Calculated properties

At the DFT (r2SCAN) level, the Znᵢ defect in GaN shows a binding energy of an extra zinc atom to the host lattice of -7.28 eV, a single-Zn insertion potential of -3.64 V, an effective volume of one added zinc atom of 20.2 Å3 and a ΔM_tot of the cell on adding one Zn atom of 0.00 μB.
At the DFT (r2SCAN) level, the Znᵢ defect in rutile O₂Ti (remark: may include the filling of a band) shows a binding energy of an extra zinc atom to the host lattice of -1.62 eV and a single-Zn insertion potential of -0.81 V.
At the DFT (r2SCAN) level, interstitial Zn in Ni7Pt3 (Pmm2) (remark: with one Ni atom pushed out of its site, with the framework broken) shows a binding energy of an extra zinc atom to the host lattice of -2.24 eV.
At the DFT (r2SCAN) level, the Znᵢ defect in rhombohedral IrO₁₂Sc₆ (R-3) shows a binding energy of an extra zinc atom to the host lattice of 0.73 eV, a single-Zn insertion potential of 0.36 V, an effective volume of one added zinc atom of 7.2 Å3 and a ΔM_tot of the cell on adding one Zn atom of 0.00 μB.
At the DFT (r2SCAN) level, the Znᵢ defect in monoclinic C₄Ti₂V₃ (C2/m) shows a binding energy of an extra zinc atom to the host lattice of -3.69 eV, a single-Zn insertion potential of -1.84 V, an effective volume of one added zinc atom of 14.6 Å3 and a ΔM_tot of the cell on adding one Zn atom of 0.00 μB.
According to DFT (r2SCAN), interstitial Zn in Fe3Al2Si3 (P-1) has a binding energy of an extra zinc atom to the host lattice of -2.71 eV, a single-Zn insertion potential of -1.36 V, an effective volume of one added zinc atom of 15.5 Å3 and a ΔM_tot of the cell on adding one Zn atom of 0.00 μB.
According to DFT (r2SCAN), the Znᵢ defect in rhombohedral ordered Zr₀.₅Ti₀.₅N (R-3m) has a binding energy of an extra zinc atom to the host lattice of -7.24 eV, a single-Zn insertion potential of -3.62 V, an effective volume of one added zinc atom of 19.7 Å3 and a ΔM_tot of the cell on adding one Zn atom of 0.00 μB.
At the DFT (r2SCAN) level, interstitial Zn in SrPr4Sn15 (P4/mmm) (remark: with the framework broken) shows a binding energy of an extra zinc atom to the host lattice of -0.20 eV.
At the DFT (r2SCAN) level, the Znᵢ defect in alpha-NiS (P6₃/mmc) (remark: with the framework broken) shows a binding energy of an extra zinc atom to the host lattice of -1.42 eV.
At the DFT (r2SCAN) level, interstitial Zn in TiW7 (Im-3m) shows a binding energy of an extra zinc atom to the host lattice of -7.65 eV, a single-Zn insertion potential of -3.82 V, an effective volume of one added zinc atom of 19.4 Å3 and a ΔM_tot of the cell on adding one Zn atom of 0.00 μB.
According to DFT (r2SCAN), the Znᵢ defect in orthorhombic HfN₄Sc₃ (Cmmm) has a binding energy of an extra zinc atom to the host lattice of -7.30 eV, a single-Zn insertion potential of -3.65 V, an effective volume of one added zinc atom of 15.3 Å3 and a ΔM_tot of the cell on adding one Zn atom of 0.00 μB.
At the DFT (r2SCAN) level, interstitial Zn in Ca2PdIn8 (P4/mmm) (remark: with the framework broken) shows a binding energy of an extra zinc atom to the host lattice of -0.24 eV.